process H2O + GeH(GeH3)3 → H2 + Ge(OH)(GeH3)3 in the aqueous phase, pure water as a continuum only, non-dissociated solutes at 1 mol/L / r²SCAN-D4/SMD//B3LYP-D4 (remark: checked against only a few measurements) / reaction free energy at 25 °C: 3.7 kJ mol⁻¹
clean TiN (100) facet, reaction [C4H9S]* + Mo(cht)(CO)3 → [C4H9S]Mo(cht)(CO)2* + CO (Mo(cht)(CO)3 = tricarbonyl(cycloheptatriene)molybdenum) at a full inhibitor layer of butanethiol (bound by BuSH → C4H9S* + ½ H2; 5.6 per nm²), less one molecule per cell,, A = 1.78 nm² per cell / r²SCAN+rVV10 (remark: not checked against measurements; a spectator ligand has slipped on or left its metal; the reference layer relaxed to a lower form) / overall reaction energy, separated reactants to separated products: 2.30 eV
CH3CH2C_ads on iridium (111) / rev-vdW-DF2 / shortest C–Ir bond length between adsorbate and surface: 2.03 Å / longest carbon-carbon bond length in the adsorbate: 1.53 Å / carbon–hydrogen bond length in the adsorbate: 1.10 Å
cubic BN (No. 216), pure shear stress on the (111) plane in the [1-10] direction / DFT (PBEsol) / Cauchy shear stress at 21% shear strain: 61.2 GPa / Cauchy shear stress at 24.5% shear strain: 67.4 GPa / Cauchy shear stress at 28% shear strain: 72.3 GPa / Cauchy shear stress at 31.5% shear strain: 74.6 GPa
β-Si3N4(0001) substrate with reactive-site densities of 6.0 NH2/nm² and 6.0 NH/nm², reaction N-BCl2* + NH3 → N-BCl(NH2)* + HCl (co-reactant's ligand exchange; following N-H* + BCl3 → N-BCl2* + HCl; the grafted B is bonded to one NH of the surface), A = 1.50 nm² per surface cell / RPBE//r²SCAN+rVV10 (remark: not checked against measurements) / E_ads before reaction (negative = bound): -0.30 eV / reaction energy ΔE, separated reactants → separated products: -0.03 eV / reaction energy from separated reactants to adsorbed products, before desorption: -0.57 eV / desorption energy E_des (gaseous product): 0.54 eV
free-standing (001) slab of monoclinic (P21/c) HfO2 with 2 cation layers, lateral cell dimensions optimized, as-cut areas used, no adsorbates / HSE06 on r²SCAN+rVV10 geometries (remark: not checked against measurements; the film left that phase as it relaxed, and what it became depends on the search; the k-mesh can miss a band edge) / ionisation potential averaged over the two faces: 9.54 eV / mean electron affinity of the two faces: 2.75 eV / calculated electronic band gap (counting any surface states): 6.79 eV
In2O3 (Ia-3) doped with gallium to 9.5×10²⁰ cm⁻³ (3.12% of the indium sites), periodically repeated neutral dopants, site with 6 O neighbors and point symmetry -3, r2SCAN lattice constants of the pristine host, no SOC / DFT (r2SCAN) (remark: not checked against measurements; another form is close in energy, and other methods may prefer it) / conduction band velocity renormalization v/v_undoped at the nominal Fermi level for one electron per dopant (corrected for Brillouin-zone folding): 1 / unfolded CB spectral weight at EF assuming 1 e⁻ per dopant: 100 % / gallium admixture in the conduction band at the level reached if each dopant gave one electron: 1.3 % / host CB weight on the substitution site before doping (at EF for one electron per dopant): 1.8 %
LaNi5P3 (Cmcm), r2SCAN structure, axes a < c < b / LAK + Boltzmann transport with a constant mean free path (remark: the same calculation in r2SCAN missed its lab check) / low-field Hall coefficient R0 for H ∥ a at T = 295 K: 2.32 ×10⁻¹⁰ m³/C / low-field ordinary Hall constant at 295 K for a field applied along the b direction (positive if hole-like): 0.633 ×10⁻¹⁰ m³/C / low-field ordinary Hall coefficient RH at 295 K for B ∥ c: 3.15 ×10⁻¹⁰ m³/C / orientation-averaged normal Hall coefficient at 295 K (low field, negative for n-type conduction): 2.04 ×10⁻¹⁰ m³/C
amorphous SiO2 with 4.1 OH groups per square nanometer, reaction O-SiMe(OMe)2* + H2O → O-SiMe(OH)(OMe)* + MeOH (co-reactant's ligand exchange; following O-H* + SiMe(OMe)3 → O-SiMe(OMe)2* + MeOH; the grafted Si is bonded to one O of the surface), A = 1.45 nm² per surface cell / transition-state theory on HSE06-D3(BJ)//r²SCAN+rVV10 (remark: r2SCAN+rVV10 missed its lab check on barriers; one patch of a glass that a learned potential made) / log10 of the rate constant in s⁻¹ from the adsorbed state at 300 °C: 1.8 / log10 of the rate constant in s⁻¹ from the adsorbed state at 400 °C: 3.1
AlMe2(OiPr) adsorbed on amorphous Al2O3 with 7.2 OH per nm², coverage 0.90 × 10¹⁴ cm⁻², molecular state / rev-vdW-DF2//r²SCAN+rVV10 (remark: not checked against measurements; one small patch, and a learned potential made the glass; counts from the monomer, though the vapour can be largely dimers; the surface is metastable, as it has a lower form; a bond of the surface opens) / ΔE_ads (negative means binding): -2.24 eV
*Mo(CH2CHCH2) → *Mo + *CH2CHCH2 on Mo(110) / r²SCAN+rVV10//rev-vdW-DF2 (remark: the same calculation in rev-vdW-DF2 missed its lab check) / intrinsic activation energy of the surface step, from the adsorbed reactant: 0.53 eV
amorphous In-Ga-Zn oxide (In:Ga:Zn = 3:1:1), Zn atom (bonded to 4 O; 2.29 Å from the defect) at interstitial H (charge -1; as H on metal; nearest metals Zn at 1.7 Å, In at 1.9 Å, Zn at 2.3 Å, In at 2.7 Å and In at 3.3 Å) / LAK on r²SCAN geometries (remark: such values missed their lab check; a learned potential made the glass; usually not the lowest form at this charge; includes a lasting rearrangement of the glass) / C_Q (e²qQ/h) of ⁶⁷Zn: 31.2 MHz
Ta at the coincidence interface of Rh(111) with O-terminated α-quartz SiO2(0001), most stable site, one solute atom per 0.81 nm², matched at 13:4 surface cells, rotated by 13.9°, SiO2 strained by -1.5% and -1.5% / DFT (r2SCAN) (remark: an idealized interface, with no sites tried inside the SiO2) / d_min(Ta-O) at the Ta solute: 1.99 Å / d_min(Ta-Rh) at the Ta solute: 2.69 Å / Bader partial charge of the Ta impurity atom: 2.03 e / volume of the Voronoi polyhedron around the Ta solute: 12.9 Å3
gas-phase reaction InCl2(OEt) → InCl2(OH) + C2H4 / r²SCAN-D4//PBE0-D3(BJ) (remark: not checked against measurements) / ΔH‡ (298 K), one step: 222.0 kJ mol⁻¹
fluorine interstitial (F_i) in amorphous Ga-Zn oxide with Ga:Zn = 1:1, fluoride site in the -1 state, cation–F distances 1.96 Å (Zn), 1.98 Å (Ga), 2.22 Å (Zn), EF at the CB edge, vs. ½F2 / HISS (remark: a learned potential made the glass; not checked against measurements; one site in one model) / defect formation energy, q = -1: -3.87 eV
amorphous In-Ga-Zn oxide (In:Ga:Zn = 10:1:1), In atom (bonded to 5 O; 3.50 Å from the defect) at interstitial H (charge -1; as H on metal; nearest metals In at 1.7 Å, In at 2.2 Å, Zn at 2.3 Å, Zn at 3.4 Å and In at 3.5 Å) / DFT (r2SCAN) (remark: not checked against measurements; a learned potential made the glass; usually not the lowest form at this charge; includes a lasting rearrangement of the glass; without the cell's charged background, about 0.2 eV higher per unit of positive charge; with the core hole its sign may differ) / initial-state contribution to the In 1s binding energy shift from the average over In atoms in the defect-free film: 0.16 eV / In 1s binding energy shift without final-state effects, relative to the same atom in the absence of the defect: -0.03 eV
(111)-oriented CoSi2 with a bare surface ending in the atomic planes Si, Co, Si, N atom (in N2; bonded to N, and to Co of the surface) of reacted N2O (split into N2 (on Co) and O (on Si)), 0.91 nm⁻² coverage / r²SCAN ΔSCF on r²SCAN+rVV10 geometries (remark: not checked against measurements; other products may be lower) / core-level N 1s binding-energy shift (relative to N bonded to N and O in gaseous N2O, after adding the adsorbate-free surface's work function): -7.19 eV / initial-state part of the N 1s shift (relative to N bonded to N and O in gaseous N2O, after adding the adsorbate-free surface's work function): -2.55 eV / final-state (screening) part of the N 1s shift (relative to N bonded to N and O in gaseous N2O, after adding the adsorbate-free surface's work function): -4.64 eV
Al2O3 layer on the (110) surface of In0.5Ga0.5As, Ga dangling bond (backed by three As) (charge +1; 1.3 Å into the In0.5Ga0.5As from the interface; nearest its centre are Ga at 0.0 Å, As at 2.4 Å and As at 2.5 Å) in a stack / PBEsol on HSE06 geometries (remark: atoms' shifts narrowly missed their lab check; one small model of the interface; the alloy is an ordered stand-in) / initial-state Ga 2p binding energy shift due to the defect, for a single atom 0.0 Å from the defect centre: 1.10 eV / initial-state As 3d binding energy shift due to the defect, for a single atom 2.4 Å from the defect centre: 0.43 eV / defect-induced As 3d core-level binding energy shift (initial-state approximation, mean of 2 atoms at 2.5 Å from the defect centre): 0.50 eV / defect-induced In 3d core-level binding energy shift (initial-state approximation, mean of 2 atoms at 3.6 Å from the defect centre): 0.29 eV / initial-state Ga 2p binding energy shift due to the defect, for a single atom 3.8 Å from the defect centre: 0.28 eV / initial-state O 1s binding energy shift due to the defect, for a single atom 4.1 Å from the defect centre: 0.20 eV
a-In-Zn-O (cation ratio In:Zn = 5:1), O atom (bonded to 3 In; 3.79 Å from the defect) at an O vacancy holding one H (charge -1; as H on metal; the missing O was bonded to 3 In; nearest metals In at 1.9 Å, In at 2.0 Å, In at 2.4 Å, In at 2.7 Å and Zn at 4.0 Å) / DFT (r2SCAN) (remark: such values missed their lab check; a learned potential made the glass; the structure isn't a minimum in HSE06; it may ionize in a larger cell; metals trap two of the electrons, and in HSE06 such forms are almost never as stable as charge +1) / C_Q (e²qQ/h) of ¹⁷O: 7.37 MHz / EFG asymmetry parameter η: 0.26
periclase (MgO), interstitial N atom / r²SCAN with HSE06 band edges (remark: a lower state may be missing; a further charge may be stable; the carriers may be the host's own; a charge may not be stable) / upper limit of the stable charge-state range: 3 e
vanadium on Mo's site in free-standing monolayer 2H-MoTe2 / r²SCAN+rVV10 (remark: such values missed their lab check) / donor level (0/+) above Ev: -0.19 eV / donor level (0/+) below Ec: 1.36 eV / vacuum-aligned ε(+1/0): -5.26 eV / acceptor level (−/0) above Ev: 0.43 eV / acceptor level (−/0) below Ec: 0.75 eV / vacuum-aligned ε(0/-1): -4.65 eV
antipolar orthorhombic (Pbca) HfO2 with Si on 6.25% of the cation sites, clamped to the polar phase's (111) plane at 0% biaxial strain, in its own lowest orientation, one quasi-random Hf30Si2O64 cell / HSE06 on r²SCAN+rVV10 geometries (remark: not checked against measurements) / calculated electronic band gap (counting any defect levels): 5.53 eV
free-standing (111) slab of monoclinic (P21/c) Hf0.5Zr0.5O2 with 5 cation layers, 5 H2O adsorbed on each side of the slab per 49 Å² cell, alternating Hf and Zr cation planes / one-shot HSE06 on r²SCAN+rVV10 orbitals and geometries (remark: not checked against measurements; some molecules are loosely bound and turn easily; sensitive to the arrangement of H) / ionisation energy change ΔIE from the bare film (bulk band-edge reference, two-face average): -1.85 eV
N vacancy near the Si3N4/polar-Al0.25Ga0.75N interfaces, 2.3 Å into amorphous Si3N4 from interface 2 (N face, (000-1), of Al0.25Ga0.75N), site bonded to 3 Si / hybrid DFT (HSE06) (remark: one site in one model; the defect moves or rebonds away from this site; not converged with the cell's size; this method missed its lab check) / effective U for charge state -2: -1.45 eV